## La3Cu2 in No. 139
HSE06 results
calculated band gap: 0.00 eV

## Sc2V2AsP3O16 in No. 8, ferromagnetic (001) planes stacked antiferromagnetically
PBEsol results
net spin moment: 0.00 Bohr magnetons per atom

## MoMnIrGe in F-43m, +2% uniaxial strain along [001], other dimensions held
PBEsol results
remark: doubtful
orbital part of the moment on the most strongly magnetic element: 0.056 μB
elastic strain energy: 5.469 meV/atom
uniaxial stress σ (positive in tension): 6.451 GPa

## Fr2PdF5 in P4/mmm
PET-MAD-S 1.6 (machine-learned potential) results
second-order elastic constant C44: 16.51 GPa
Poisson's ratio (Voigt–Reuss–Hill average): 0.283
polycrystalline longitudinal elastic wave velocity vl: 2.911 km s⁻¹
transverse wave speed cT in a polycrystalline solid: 1.602 km s⁻¹
Debye temperature from elastic wave velocities: 189.8 K

## B11 TiAu in P4/nmm, +3% biaxial strain in the (110) plane
TM results
mean density of states in a window of roughly ±0.2 eV centred on EF: 0.540 states/eV per atom
mean Fermi velocity ⟨vF⟩: 3.979 10⁵ m/s
elastic strain energy: 26.64 meV/atom
average in-plane stress (tensile positive): 8.392 GPa

## silica in No. 141, +1% axial strain in the [100] direction
r2SCAN results
elastic strain energy: 0.766 meV/atom
uniaxial stress σ (positive in tension): 1.237 GPa

## MgPb3Se2Te2 in No. 160
HSE06 results
unit-cell edge length a: 4.359 angstrom
lattice parameter c: 43.25 angstrom
volumetric mass density: 7.413 g/cm^3
nearest-neighbor distance averaged over all atoms: 3.028 angstrom
smallest first-neighbour distance of lead: 3.031 angstrom
maximum distance from Pb to its first-shell neighbors: 3.257 angstrom

## TaWV2C4 in C2/m, on the lattice of ZrWV2C4
r2SCAN results
calculated band gap: 0.00 eV

## Pb3Se4 in No. 12
PBEsol results
mean density of states in a window of roughly ±0.2 eV centred on EF: 0.500 states/eV per atom

## Pb6Si3C in I-4m2
BLYP results
remark: doubtful
mean density of states in a window of roughly ±0.2 eV centred on EF: 0.428 states/eV per atom

## Sc2CuC2 in C2/m
PBEsol results
remark: doubtful: two programs disagree under PBEsol
reflectance R at λ = 589 nm: 39.95 %
refractive index at 589 nm: 2.691
imaginary refractive index (589 nm): 2.074

## MgAu4P2 in P42/mnm
PBEsol results
mean density of states in a window of roughly ±0.4 eV centred on EF: 0.197 states/eV per atom

## SrCaLa2Ag2Se6 in No. 6, cell parameters taken from SrCaLa2Ag2Te6
HSE06 results
nearest-neighbor distance averaged over all atoms: 2.943 angstrom
average distance from the Se site to its first coordination shell: 3.069 angstrom

## Ti3Cu2NiGa2Al in No. 38
r2SCAN results
V/N: 14.1 Å^3/atom

## TiPd5Si in No. 123
r2SCAN results
unit-cell edge length a: 3.927 angstrom
lattice parameter c: 6.778 angstrom
volumetric mass density: 9.659 g/cm^3
nearest-neighbor distance averaged over all atoms: 2.532 angstrom

## KTlZn2As2 in No. 164
PBEsol results
effective mass of electrons: 0.04 m_0